Simulation summary

Calculations on substitutional Hf (Hf_Cr) (14-fold site) in Cr (Pm-3n) (1 in every 32 substituted) with DFT-r2SCAN yield a substitution energy E_sub of 1.48 eV.

With DFT-PBEsol, we obtain for Mg₂Sc₂Ni (Fmmm) a ρ_calc of 3.316 g/cm3, a mean nearest-neighbor separation of 2.870 Å and a mean interatomic distance between nickel and its 8 nearest neighbouring atoms of 2.693 Å.

With DFT-r2SCAN, we obtain for the (001) surface of NiSb2 (Pa-3) (6.2 Å film) a surface energy γ of 0.59 J/m^2.

Calculations on a Tl₂PdClBr₃(010) slab (Amm2) (10.1-Å-thick slab) with DFT-HSE06 yield an E_vac − E_CBM of 3.58 eV.

With rev-vdW-DF2, we obtain for the (010) surface of HfPd6Zn5 (Cmmm) (18.1 Å film) a density of states within about 0.2 eV of the Fermi energy of 0.464 states/eV per atom.

With SevenNet-l3i5 (machine-learned potential), we obtain for a CoNi₂Cu(100) slab (I4/mmm) (5.2-Å-thick slab) a surface energy γ of 2.02 J/m^2.

With DFT-r2SCAN, we obtain for the (11-20) surface of Ni2AgAl3 (P3m1) (4.2 Å film) a mean nearest-neighbor separation of 2.437 Å, a distance between the top and bottom atomic planes of the slab of 2.917 Å and a shortest nearest-neighbor distance of 2.281 Å.

With DFT-PBEsol, we obtain for a VRh₃(0001) slab (P6₃/mmc) (6.4-Å-thick slab) a density of states within about 0.2 eV of the Fermi energy of 1.208 states/eV per atom.

With HSE06+D3, we obtain for an atomically thin sheet of ZrSn₂S₂Se₄ (C2/m) (2 layers thick) an E_vac − E_CBM of 5.43 eV.

With DFT-r2SCAN, we obtain for a Ti₃Ir₂NiIn₂Al(010) slab (Amm2) (6.3-Å-thick slab) a surface energy γ of 1.93 J/m^2.

Calculations on a Pb₇Se₆Te(001) slab (C2/m) (9.6-Å-thick slab) with r2SCAN+SOC yield an E_vac − E_CBM of 3.95 eV.

With DFT-HSE06, we obtain for a ScNiGa₂(010) slab (Cmcm) (4.7-Å-thick slab) a calculated bandgap energy of 0.00 eV.

Calculations on substitutional Si (Si_Nb) in bcc Nb (1 in every 32 substituted) with DFT-PBEsol yield a unit-cell edge length a of 3.262 Å, an average of the 8 shortest interatomic distances from the doping site of 2.802 Å and a relative change in volume per atom of -1.028 %.

Calculations on a Co₃Pt₄Cu(110) slab (P4/mmm) (5.7-Å-thick slab) with EAM (force field) yield a surface energy γ of 2.52 J/m^2.

With SCAN+rVV10, we obtain for an atomically thin sheet of Hf₄S₅SeTe₂ (Pm) (2 layers thick) (remark: doubtful) an E_vac − E_CBM of 4.94 eV.

With DFT (LDA), we obtain for Y3Te2Se (I4/mmm) a calculated bandgap energy of 0.00 eV.